Computed values

According to rSCAN, As2 Ga3 N1 [Imm2] has a density of states within about 0.2 eV of the Fermi level of 0.020 states/eV per atom. According to SevenNet-0 (machine-learned potential), C2 Ge1 Sc6 Si1 [Fm-3m] has a volume of 17.2 Å³ per atom. According to PBEsol, Hg2Cd2Se2TeS [P1] has a bulk modulus of 50 GPa. According to SevenNet-0+D3(BJ) (machine-learned potential), Ir1 Sn1 Te1 [P2₁/c] (in the unit cell of IrSnSe) (remark: without LO-TO splitting) has a highest zone-center phonon of 249 cm⁻¹. At the LDA level, Hg4 S2 Se1 Te1 [I-4] shows a formation energy of -0.22 eV per atom. At the HSEsol level, Ca2 Ge6 Pd1 Pt1 [Amm2] shows a calculated band gap of 0.00 eV. According to rigid-ion Morse (force field), β-aluminum titanate [Cmcm] ((100) in-plane biaxial strain of +0.75%) (remark: doubtful: it relaxed to a cell whose proportions differ from the given one's by over 8%) has a volume of 10.3 Å³ per atom. At the PET-OMat-S+D3(BJ) (machine-learned potential) level, Al2 B1 Ga2 P5 [R3m] shows a bulk modulus of 95 GPa. According to PBEsol, ordered WSi₀.₅Ge₀.₅ [Cmmm] has a lowest optical phonon at the zone centre (negative if imaginary) of -145.0 cm⁻¹. At the WC level, Bi2 P2 Ti1 Zr3 [P3m1] shows a density of states within about 0.2 eV of the Fermi level of 0.335 states/eV per atom. According to r²SCAN+SOC, C2 Ge2 Ta1 V3 [P3m1] has a volume of 12.4 Å³ per atom. At the rev-vdW-DF2 level, potassium trifluorostannate(II) [P2₁/m] (remark: doubtful: it includes the strain energy of another functional's geometry) shows a formation energy of -2.64 eV per atom. According to SevenNet-0 (machine-learned potential), Ba4SrTe5 [R-3m] (+1.2% uniaxial strain along [0001]) has a volume of 42.8 Å³ per atom. According to PBEsol, Ag2 B1 Ga1 S1 Se3 [P1] (remark: doubtful) has a static dielectric constant of 11.8. According to HSE06, C1 Ge3 Si6 [Cm] (+1.5% uniaxial strain parallel to [001]) has a calculated band gap of 0.58 eV. At the rev-vdW-DF2 level, L12 FePd₃ (at 10 GPa) shows a volume of 13.7 Å³ per atom.